Calculated properties

Compound & Symmetry & Theory & Cell volume per atom [Å^3/atom] \\
\hline
LiBaSeF & P4/nmm & r²SCAN+rVV10 & 21 \\
Sn$_{4}$AuFr$_{3}$ & Pmmn, No. 59 & r²SCAN & 46 \\